Simulation summary

HSE12 run on TiTa₂NbC₄ (P4/mmm), neutral niobium antisite on the tantalum site, 32-atom host supercell finished: density of states within about 0.4 eV of the Fermi level = 0.246 states/eV per atom